Simulation summary

Formula & Space group & Method & Result \\
\hline
W3NiRh4 & I4/mmm & DFT-r2SCAN & shear modulus 141 GPa; elastic modulus 365 GPa; lateral contraction ratio ν 0.30; density 15.1 g/cc; bulk modulus (K) 303 GPa; A^U 0.73 \\
NaCm(SeO4)2 & P-1 & DFT-r2SCAN & m$_{e}$* at 21° from [110] 0.50 m₀; effective mass m$_{n}$* for electrons 7° away from the c axis 0.57 m₀; m$_{e}$* at 15° from [1$\bar{1}$0] 0.60 m₀ \\
Ba$_{8}$Au$_{2}$Ga & Cm, #8 & DFT-r2SCAN & Fermi-level DOS projected onto Ba 5d orbitals (per eV per Ba atom) 0.90; Fermi-level DOS projected onto Au 5d orbitals (per eV per Au atom) 0.036; Fermi-level DOS projected onto Ga 4s orbitals (per eV per Ga atom) 0.019; Fermi-level DOS projected onto Ga 4p orbitals (per eV per Ga atom) 0.91 \\
Sr2Pd4Ga3Si & P-4m2 & DFT-r2SCAN & unscreened Drude plasma frequency ħω_p 4.59 eV; minimum unscreened ħω_p over polarizations 3.13 eV; lowest plasmon energy 11.91 eV; plasmonic FOM (−Re ε/Im ε) at 633 nm 1.2; solar absorptance of an opaque sample 29 %; visible light transmittance of a 10 nm film 39 % \\
C$_{6}$H$_{5}$ClIN & P2$_{1}$2$_{1}$2$_{1}$, #19 & r²SCAN+rVV10 shifted to the HSE06 gap & refractive index along the a axis at 589 nm 1.74; refractive index along the b axis at 589 nm 1.94; RI at 589 nm (along c) 2.10 \\
NaGeP & R3m & r²SCAN+rVV10 shifted to the HSE06 gap & real part of the refractive index at 589 nm with the electric field perpendicular to c 3.68; RI at 589 nm (along c) 3.24 \\
Ag$_{2}$TeSe$_{2}$S & Cc, #9 & r²SCAN+rVV10 & shear modulus 10.5 GPa; elastic modulus 26.9 GPa; lateral contraction ratio ν 0.28; density 6.43 g/cc; bulk modulus (K) 15.4 GPa; A^U 1.9 \\
Mg2Ir3Al9 & Cmcm & DFT-r2SCAN & small-sphere absorption in water over the 400–700 nm range 16 μm²/μm³; small-sphere absorption in water over the 700–1350 nm range 5.7 μm²/μm³ \\
Cs2GeCl5F & I4mm & r²SCAN+rVV10 & calculated E$_{g}$^dir 2.91 eV \\
Al$_{2}$Te$_{2}$Se & Imm2, #44 & r²SCAN+rVV10 & electron density-of-states effective mass 0.56 m₀; conduction-band effective DOS at 300 K 1e+19 cm^-3; energy separation between the two lowest conduction bands 0.21 eV; hole mass 0.97 m₀; hole density-of-states effective mass 2.2 m₀; 300 K effective density of valence-band states N$_{V}$ 8.4e+19 cm^-3 \\
C$_{16}$H$_{14}$BN$_{6}$Tl & P2$_{1}$, #4 & r²SCAN+rVV10 & energy separation between the two highest valence bands 0.00 eV \\
Sc4Pd2AgAu & R-3m & DFT-r2SCAN & ε′(633 nm) -4.5; ε$_{2}$ at 633 nm 5.4 \\